According to r²SCAN, nitrogen at an interstitial site in rhombohedral LaAlO$_{3}$ (remark: the spin is unsure; a lower state may be missing) has a N local moment for q = 0 (PAW sphere) of 0.43 Bohr magnetons.